{"compound": "TiSn2O4", "space_group": "P42/mbc", "system": "Pd_Sn, site fraction 1/8", "method": "r2SCAN", "remark": "doubtful", "substitution energy [eV]": 2.29}
{"compound": "MnFrSb", "space_group": "P4/nmm", "method": "TASK", "largest spin moment on one atom [μB]": 4.432}
{"compound": "Pd2YbSi2", "space_group": "I4/mmm", "system": "neutral H_i, 25-atom cell, chemical potentials of the pure elements", "method": "revTPSS", "remark": "doubtful: it includes the strain energy of another functional's geometry", "formation energy [eV]": 0.39}
{"compound": "AuSe6Br2", "space_group": "P-1", "system": "Te substituting for Br, 1 in 6", "method": "PET-OMAD-S (machine-learned potential)", "remark": "doubtful: it includes the strain energy of another functional's geometry", "substitution energy [eV]": 0.63}
{"compound": "Ru3Nb", "system": "thin film exposing the (0001) face, ≈9 Å thick, Ru → Cu substitution at the outermost Ru sites", "method": "r2SCAN", "density of states within about 0.2 eV of the Fermi level [states/eV per atom]": 0.664}
{"compound": "PbZnSeTe", "space_group": "P3m1", "system": "sheet, 3 layers", "method": "HSE06+D3", "electron effective mass [electron masses]": 0.16}
{"compound": "CrKS2O8", "space_group": "P-3", "system": "Cl_O (4-fold site), site fraction 1/24", "method": "PBEsol+DMFT", "largest lasting moment of a d shell in the paramagnet [μB]": 2.966, "largest instantaneous moment of a d shell [μB]": 3.100}
{"compound": "HfPd5Si", "space_group": "Cmmm", "method": "HSE06", "calculated band gap [eV]": 0.00}